Task: estimate the r2SCAN+rVV10 result for I5Rb2Sn (#8).
Answer: average atomic basin volume of rubidium from Bader analysis 31.5 Å³, average atomic basin volume of tin from Bader analysis 24.6 Å³ and average atomic basin volume of iodine from Bader analysis 54.4 Å³

Q: What does r²SCAN give for Zn2PtO4 (P4322)?
A: The average atomic basin volume of zinc from Bader analysis is 9.8 Å³, the average atomic basin volume of platinum from Bader analysis is 12.3 Å³ and the average atomic basin volume of oxygen from Bader analysis is 11.5 Å³.

Q: What does r²SCAN give for BBaScSe4 (#11)?
A: The average atomic basin volume of barium from Bader analysis is 27.3 Å³, the average atomic basin volume of scandium from Bader analysis is 11.5 Å³, the average atomic basin volume of boron from Bader analysis is 6.4 Å³ and the average atomic basin volume of selenium from Bader analysis is 31.2 Å³.

Q: What does r²SCAN give for Ir3Ni (#44)?
A: The average atomic basin volume of nickel from Bader analysis is 9.7 Å³ and the average atomic basin volume of iridium from Bader analysis is 14.8 Å³.

Q: What does r²SCAN give for CoIrMn2 (#119)?
A: The average atomic basin volume of manganese from Bader analysis is 10.7 Å³, the average atomic basin volume of cobalt from Bader analysis is 11.6 Å³ and the average atomic basin volume of iridium from Bader analysis is 19.4 Å³.

Task: estimate the r²SCAN result for NbRu3Ta2 (#51).
Answer: average atomic basin volume of tantalum from Bader analysis 13.8 Å³, average atomic basin volume of niobium from Bader analysis 12.5 Å³ and average atomic basin volume of ruthenium from Bader analysis 18.1 Å³

Q: What does r²SCAN give for InSnTi4 (#12)?
A: The average atomic basin volume of titanium from Bader analysis is 14.7 Å³, the average atomic basin volume of indium from Bader analysis is 24.8 Å³ and the average atomic basin volume of tin from Bader analysis is 26.2 Å³.

Q: What does r²SCAN give for AlLi5S4 (#59)?
A: The average atomic basin volume of lithium from Bader analysis is 3.7 Å³, the average atomic basin volume of aluminum from Bader analysis is 5.0 Å³ and the average atomic basin volume of sulfur from Bader analysis is 38.9 Å³.